Sn2Pb3Si3 in P3m1 by PET-OMAD-S (machine-learned potential) → cell volume per atom 28.6 Å3/atom